compound & symmetry & method & result \\
\hline
FePdNi & Ama2 & DFT (r2SCAN) & average DOS within approximately ±0.2 eV of the Fermi level 0.535 states/eV per atom; spin polarization near EF -54.59 %; max. atomic spin moment ms 3.180 Bohr magnetons \\
Sr₃Zn₆Sn₃PbGe₂ & Fmm2 & DFT (r2SCAN) & atomic volume 23.6 Å³ per atom \\
NbW₂S₃Se₃ & P3m1 & rev-vdW-DF2 & ΔHf -0.84 eV atom⁻¹ \\
Ag₂In₃Bi & Fmm2 & hybrid DFT (HSE06) & minimum optical phonon frequency ω_min at the Γ point (imaginary modes negative) 43.94 cm-1 \\